Calculated properties

P3_121 BeF2(10-10)/R-3c AlF3(01-12) heterojunction by r²SCAN+rVV10 with HSE06 band edges -> VBM of BeF2 relative to AlF3 0.0804 eV, CBM of BeF2 relative to AlF3 0.400 eV
Fm-3m Al(110) on Pmc21 AlGaN2(100) [wurtzite (11-20)], fit 3 by r²SCAN+rVV10 -> smallest cross-interface atomic separation 1.86 Å, dipole-induced potential shift at the interface -0.413 eV
HfIrScZn (F-43m, #216) by DFT-r2SCAN -> magnetic moment 0.00 μ_B/atom
Pm-3m Ti3AlN(100) on Fm-3m LiF(100) by r²SCAN+rVV10 (remark: this method failed a lab check: work of separation) -> interface separation energy 1.16 J/m2
Mg4Zn4TeSe5S2 (I-42m) by DFT-r2SCAN -> V/N 24.3 Å3/atom
In0.4375Ga0.5625As0.9375Sb0.0625/Al0.75Ga0.25As0.375Sb0.625 on InP(001) by HSE06 + SOC -> CBM of Al0.75Ga0.25As0.375Sb0.625 relative to In0.4375Ga0.5625As0.9375Sb0.0625 0.980 eV, VBM of In0.4375Ga0.5625As0.9375Sb0.0625 relative to Al0.75Ga0.25As0.375Sb0.625 -0.110 eV, computed band gap E_g of In0.4375Ga0.5625As0.9375Sb0.0625 0.539 eV, computed band gap E_g of Al0.75Ga0.25As0.375Sb0.625 1.41 eV
P6_3mc BeO(10-10)/R-3m KHoS2(10-14) heterojunction by r²SCAN+rVV10 with HSE06 band edges (remark: 4f levels left out) -> VBM of BeO relative to KHoS2 -2.31 eV, CBM of BeO relative to KHoS2 4.11 eV
NaNbO3/AgNbO3 heterojunction (substrate: SrTiO3(001)) by a dielectric-dependent hybrid + SOC (remark: this method failed a lab check: barrier for electrons) -> CBM of AgNbO3 relative to NaNbO3 -0.293 eV
Pm-3m Pd3Sn(100) on Fm-3m CaS(100), fit 2 by r²SCAN+rVV10 -> smallest cross-interface atomic separation 2.41 Å, dipole-induced potential shift at the interface 1.82 eV
Fm-3m SrCl2(110)/P6_3/mmc InSe(0001) heterojunction by r²SCAN+rVV10 with HSE06 band edges -> VBM of SrCl2 relative to InSe -1.63 eV, CBM of SrCl2 relative to InSe 3.89 eV
Im-3m W(110)/C2/m ZnV2O6(201) interface by r²SCAN+rVV10 with HSE06 band edges (remark: this method failed a lab check: a barrier's change between two metals on one substrate) -> Schottky barrier Φ_n 0.436 eV, Schottky barrier Φ_p 3.15 eV
Al0.25Ga0.75N/Al0.125Ga0.875N on GaN(0001) by HSE06 + SOC (remark: this method failed a lab check: barrier for holes) -> VBM of Al0.25Ga0.75N relative to Al0.125Ga0.875N -0.0762 eV
film of P2_1/m HfTe3(10-1) on P6_322 SrTa4O11(11-20) by r²SCAN+rVV10 -> smallest cross-interface atomic separation 1.95 Å
Im-3m Fe(110) on F-43m BeTe(110) by r²SCAN+rVV10 (remark: this method failed a lab check: work of separation) -> interface separation energy 1.96 J/m2
F-43m SiC(110) on F-43m CuCl(110) by r²SCAN+rVV10 -> interface separation energy 1.80 J/m2, smallest cross-interface atomic separation 1.94 Å, dipole-induced potential shift at the interface 0.0657 eV
F-43m BeSe(110)/P-4m2 AlInP2(100) [zincblende (110)] heterojunction by r²SCAN+rVV10 with HSE06 band edges -> VBM of BeSe relative to AlInP2 -0.574 eV, CBM of BeSe relative to AlInP2 0.575 eV